Calculated properties

ReMo3O12 in P1, No. 1
functional: r2SCAN+U, Reuss's bound at 300 K
KR (300 K, r2SCAN+U): 31.4 GPa